DFT results

| Crystal | Space group | Case | Functional | Remark | Result |
|---|---|---|---|---|---|
| SiCl2N(CH3)2_ad → SiClN(CH3)2_ad + Cl_ad on RhSi(011) (MnP-type, Si-terminated, axes b < a < c) | - | - | harmonic transition-state theory on RPBE//rev-vdW-DF2 | - | log10(k_1/s⁻¹), forward step, T = 200 °C 10.2; log10(k_1/s⁻¹), forward step, T = 300 °C 10.7; log10(k_1/s⁻¹), forward step, T = 400 °C 11.0; log10(k_rev/s⁻¹) at 300 °C, per site at unit coverages 5.3 |
| RuO3(OH)(a) → RuO4(a) + H(a) on the Ru(10-11) facet | - | - | optB88-vdW//rev-vdW-DF2 | the same calculation in rev-vdW-DF2 missed its lab check; a bond is so stretched that an adsorbate may be little more than its pieces; the barrier may be far too high, as the path may not begin at the reactant's lowest pose | reaction barrier measured from the adsorbed reactant 1.34 eV |
| HfSiO4 | I41/amd | P on O's site | r2SCAN with HSE06 band edges | a further charge may be stable; this method missed its lab check | maximum stable charge state 5 e; minimum stable charge q_min -1 e |
| amorphous Si3N4 | - | one He atom, at one cell's bottleneck, in a ring of 4 Si and 4 N atoms, centred 1.39 Å from the nearest atom of the undisturbed glass, closest contact He to N 2.04 Å | transition-state theory on r2SCAN+rVV10 | not checked against measurements; a learned potential made the glass; uncertain by an order of magnitude or more; a real film may be far more permeable | log10 P at 25 °C for that cell (dilute-gas permeability P in mol/(m·s·Pa)) -51.8; log10 P at 200 °C for that cell (dilute-gas permeability P in mol/(m·s·Pa)) -37.7; log10 P at 400 °C for that cell (dilute-gas permeability P in mol/(m·s·Pa)) -30.5; log10 P at 900 °C for that cell (dilute-gas permeability P in mol/(m·s·Pa)) -23.3 |